Simulation summary

Calculations on an O atom (bonded to 4 In; 3.18 Å from the defect) at interstitial H (charge +1; as a hydroxyl; nearest metals In at 2.6 Å, Zn at 2.6 Å, In at 2.7 Å, In at 2.9 Å and In at 3.0 Å) in amorphous In-Zn mixed oxide with a molar In-to-Zn ratio of 1:1 with HSE06 on r2SCAN geometries (remark: such values missed their lab check; a learned potential made the glass; includes a lasting rearrangement of the glass) yield a C_Q (e²qQ/h) of ¹⁷O of 0.88 MHz.
Calculations on aqueous Ge–Ge hydrolysis of the germanium model cluster Ge(GeH$_{3}$)F$_{2}$–GeH$_{3}$ (direct mechanism in pure water, no adduct, 3 extra explicit H2O) with PBE0-D3(BJ)/SMD//B3LYP-D4 (remark: this method missed its lab check; ωB97M-V's barriers for Ge and SiGe are far above those from measured etch rates) yield a maximum Gibbs energy rise from the reactants or any minimum to a later transition state at 25 °C of 140.4 kJ mol⁻¹ and a log10 of the per-bond transition state theory rate in s⁻¹ at 25 °C in pure H2O of -11.8.
With RPBE//rev-vdW-DF2, we obtain for the C$_{6}$H$_{6}$ adlayer on the Si-terminated (10-11) surface of hexagonal MoSi$_{2}$ (1.78 nm² of surface per periodic cell) (remark: not checked against measurements) an average adsorption energy per adsorbate at a coverage of 0.6 nm⁻² (negative if bound) of 0.23 eV, an average adsorption energy per adsorbate at a coverage of 1.1 nm⁻² (negative if bound) of 0.22 eV, an average adsorption energy per adsorbate at a coverage of 1.7 nm⁻² (negative if bound) of 0.23 eV, an average adsorption energy per adsorbate at a coverage of 2.2 nm⁻² (negative if bound) of 0.23 eV, an average adsorption energy per adsorbate at a coverage of 2.8 nm⁻² (negative if bound) of 0.22 eV and an average adsorption energy per adsorbate at a coverage of 3.4 nm⁻² (negative if bound) of 0.24 eV.
Calculations on defective SrTiO$_{3}$ in the perovskite structure with 1 O vacancy and 2 Ti-site In per 8 f.u. (lowest-energy configuration found, zero stress, space group P1, pseudocubic axes a ≤ b ≤ c, single-domain response at 0 K and constant strain) with LDA (remark: the same calculation in r2SCAN+rVV10 missed its lab check; the cell is polar, so this may be a frozen ferroelectric's response; omits the quantum motion that keeps real SrTiO3 non-polar) yield a large-signal permittivity along a over ±1 MV/cm of 83.3, an a-axis polarisation induced by a field of 1 MV/cm in the less polarisable sense of 6.78 μC/cm2, an energy stored per unit volume at 1 MV/cm along a, in the less easily polarised sense of 3.12 J/cm³, an induced dipole moment per unit volume along a at 1 MV/cm (softer bias polarity) of 7.79 μC/cm2 and an ESD at 1 MV/cm along a (softer bias polarity) of 3.65 J/cm³.
Calculations on Zn on Al's site in alpha-Al2O3 [R-3c] (charge 0, spin 1/2, about C1 symmetry, nucleus: O with 3 Al at 1.89 to 1.99 Å and 1 Zn at 2.08 Å, with the most spin) with HSE06 yield a p-projected spin magnetization within the atom's PAW sphere of 0.300 electrons.
Calculations on the band of the antisymmetric Si-O stretch of O bonded to Hf and two Si (the lower in wavenumber of 2 such; one mode per cell) at the reacting site after the step HfCl4 → HfCl3* + Cl* on bare α-quartz SiO2(0001), closed by siloxane bridges (cell covering 1.4 square nanometres) with rev-vdW-DF2 (remark: the product may have lower forms) yield a bond length averaged over the stretching bonds of 1.643 Å.
Calculations on bulk bcc W (stress-free) with r2SCAN+rVV10 (remark: not checked against measurements) yield a lattice constant a of 3.153 Å.
With r2SCAN+rVV10, we obtain for free-standing h-BN monolayer with one B vacancy, the 3 atoms bordering it swapped for O, plus one Hf adatom (at the saddle point for penetration through the sheet) a vertical distance from the sheet midplane of 0.55 Å, a Bader charge of Hf of 1.57 e, a Hirshfeld spin moment of Hf of 1.10 μB, a net spin moment of 2 μB, a nearest-neighbor Hf–O distance of 2.03 Å and a nearest-neighbor Hf–B distance of 2.12 Å.
Calculations on wurtzite Al0.75Sc0.25N with B on 8.33% of the cation sites ((0001) film at +2% biaxial strain, one quasi-random Al32Sc12B4N48 cell, single domain) with r2SCAN+rVV10 yield a clamped-ion term e33^(0) of -0.41 C/m², an internal-strain contribution to the piezoelectric constant e33 of 3.26 C/m² and an unrelaxed-ion elastic constant C33 of 387 GPa.
Calculations on an H atom (neighbours Zn at 1.75 Å (which has 4 O), Zn at 1.82 Å (3 O); nearest O at 2.33 and 2.44 Å) with the most spin in its sphere at interstitial H (charge 0; as H on metal; nearest metals Zn at 1.7 Å, Zn at 1.8 Å, In at 2.9 Å, In at 3.3 Å and In at 3.5 Å) in non-crystalline In–Ga–Zn oxide with [In]:[Ga]:[Zn] = 2:1:2 with r2SCAN (remark: a learned potential made the glass; the structure isn't a minimum in HSE06; this form is never the stable one in HSE06) yield a s-like net spin within the atom's PAW radius of 0.193 electrons.
Calculations on polar orthorhombic Hf$_{0.5}$Zr$_{0.5}$O$_{2}$ (space group 29) with cation-site Y at 6.25% and compensating O vacancies on 1.56% of the O sublattice ((001) layer biaxially strained by 0%, one Hf$_{15}$Zr$_{15}$Y$_{2}$O$_{63}$ quasirandom cell, no configurational averaging) with r2SCAN (remark: not checked against measurements) yield a lattice constant a of 5.278 Å, a lattice parameter b of 5.067 Å and a c-axis lattice parameter of 5.106 Å.
Calculations on Al4Ca [I4/mmm] with TASK (remark: not checked against measurements) yield a product of bulk resistivity and electron mean free path for current along a, with constant mean free path of 17.9 ×10⁻¹⁶ Ω m², a c-axis ρ₀λ figure of merit in the constant-mean-free-path approximation of 37.5 ×10⁻¹⁶ Ω m² and a direction-averaged ρ₀λ product (constant mean free path approximation) of 21.6 ×10⁻¹⁶ Ω m².
With HSE06, we obtain for Ge on In's site in wurtzite InN [P63mc] (charge +1) a nearest-neighbor Ge–N distance of 1.92 Å, a spring constant for stretching between germanium and the closest nitrogen atom of 9.2 eV/Å², a d(Ge–N) for the 2nd–4th nearest N atoms of 1.93 Å and a k$_{stretch}$(Ge–N) for the 2nd–4th closest N atoms to Ge of 8.4 eV/Å².
Calculations on (cyclopentadienyl)tris(dimethylamido)hafnium adsorbed on a full inhibitor layer of CF3COOH (bound by CF3COOH + OH* → C2O2F3* + H2O; 4.2 per nm²) on amorphous HfO$_{2}$ with 6.7 OH per 100 Å² of surface (1.19 nm² supercell, gas pressure 10 Pa) with transition-state theory on optB88-vdW//r2SCAN+rVV10 (remark: not checked against measurements; one patch of a glass that a learned potential made; with estimated vibrations) yield a log10 of the equilibrium site occupancy (fraction of sites) by the intact molecule at 250 °C, neglecting reactions of -6.5.
Calculations on gaseous TaF2Cl2 (name: dichlorodifluorotantalum) with ωB97M-V without VV10//ωB97X-D3(BJ) (remark: not checked against measurements) yield an isotropic static electronic polarizability of 10.3 Å3.
Calculations on pyrite-type RhTe$_{2}$ (crystal structure from r2SCAN) with LAK + Boltzmann transport with a constant relaxation time (remark: the same calculation in r2SCAN missed its lab check on Hall coefficients for a constant mean free path) yield an ordinary R$_{H}$ at 295 K (low-field limit, negative if electron-like) of -3.19 ×10⁻¹⁰ m³/C.
Calculations on GaNi$_{2}$Y$_{2}$ [Immm, no. 71] (structure optimized with r2SCAN, axes chosen so that c > b > a) with r2SCAN yield a specific Sharvin conductance, (001) plane of 0.506 ×10¹⁵ S/m², a specific Sharvin conductance, (100) plane of 0.598 ×10¹⁵ S/m², a specific Sharvin conductance, (010) plane of 0.339 ×10¹⁵ S/m², a specific Sharvin conductance, (110) plane of 0.542 ×10¹⁵ S/m², a specific Sharvin conductance, (101) plane of 0.616 ×10¹⁵ S/m² and a specific Sharvin conductance, (011) plane of 0.399 ×10¹⁵ S/m².
With r2SCAN on HSE06 geometries, we obtain for Rh on Ga's site in InGaZnO4 [P2/m] (Ga and Zn ordered in rows, charge +1, spin 1/2, about Cs symmetry, nucleus: O with 1 Ga at 1.89 Å, 1 Rh at 1.93 Å and 1 Zn at 2.06 Å, 1.93 Å from the atom with the most spin, mean of 2 alike) an electric quadrupole interaction constant eQV_zz/h of O-17 of 7.73 MHz and a Voronoi spin population of the atom of 0.095 electrons.
Calculations on gaseous Sc(OH)2⁻ (singlet, anion of: dihydroxoscandium) with PBE0-D3(BJ)//ωB97X-D3(BJ) yield a relative electronic energy of the triplet (singlet = 0) of 0.45 eV.
With rev-vdW-DF2, we obtain for the saddle point for O migration into the Rh(111) surface (the most weakly bound atom of an adsorbed layer of 5.3 O atoms/nm² (3 per cell), with the others left on the surface, between its most stable site up to 2.15 Å deep and that 2.15 to 4.3 Å deep) a lower of the two O vibrational frequencies perpendicular to the path (host atoms fixed) of 688 cm^-1 and a higher frequency of the two O modes orthogonal to the reaction coordinate in a rigid host of 689 cm^-1.
Calculations on gaseous HfCl3(NMe2) (name: trichloro(dimethylamido)hafnium) with ωB97M-V//ωB97X-D3(BJ) yield a N 2p contribution to the orbital from which the electron is removed in vertical ionisation of 63 %, a H 1s contribution to the orbital from which the electron is removed in vertical ionisation of 16 %, a Hf 5d contribution to the orbital from which the electron is removed in vertical ionisation of 8 %, a Cl 3p contribution to the orbital from which the electron is removed in vertical ionisation of 6 %, a C 2p contribution to the orbital from which the electron is removed in vertical ionisation of 4 % and a hole-orbital RMS radius (vertical ionisation) of 1.7 Å.
Calculations on one impact of a neutral 25 eV Ar atom on bare Si0.5Ge0.5(100), with buckled dimers (p(2×2)) (incident along the normal, on a line that passes 0.80 Å from Ge at the top and 1.81 Å from Ge 1.5 Å below the top, slab at 0 K, at the moment of the greatest force on the projectile) with PBEsol on r2SCAN geometries (remark: not checked against measurements; one trajectory, not a mean) yield a potential energy change ΔE$_{pot}$ from the resting slab and far-off projectile of 11.09 eV.
With rev-vdW-DF2, we obtain for Al(CH$_{3}$)ClI_ad → Al(CH$_{3}$)Cl_ad + I_ad on Al-terminated γ-TiAl (110) an Al-I bond length in the transition state (breaking bond) of 3.13 Å, a magnitude of the TS imaginary frequency with the slab atoms held fixed of 21 cm^-1, a Bader charge on the adsorbate in the transition state (net) of -1.11 e and a ΔZPE‡ (forward) of 0.00 eV.
Calculations on the reaction RuO4 → RuO4* (in which the surface's Si-N bond parts) at a full inhibitor layer of butylamine (bound by BuNH2 → C4H11N*; 1.7 per nm²) on a-Si$_{3}$N$_{4}$ with 4.3 NH$_{2}$/nm² and 4.3 NH/nm² (cell footprint 1.16 nm²) with rev-vdW-DF2//r2SCAN+rVV10 (remark: not checked against measurements; from a constrained structure, not a true saddle; its edge-sharing tetrahedra may be unusually reactive; one patch of a glass that a learned potential made; the slab has a lower form) yield a transition-state energy relative to the separated reactants of 3.08 eV and an E$_{TS}$(inhibited) − E$_{TS}$(uninhibited), each at its best site of 2.75 eV.